Crystal & Space group & Method & Remark & Result \\
\hline
LiBaBi & No. 194 & LDA & - & hole mass (harmonic mean over directions) 0.105 m_e; shear modulus (Hill average) 24.82 GPa; Young's modulus (Hill average) 59.50 GPa; elastic constant C11 72.08 GPa; elastic constant C12 13.77 GPa \\
RuAlN$_{2}$ & No. 115 & PBEsol & doubtful & energy of formation -0.3 eV/atom \\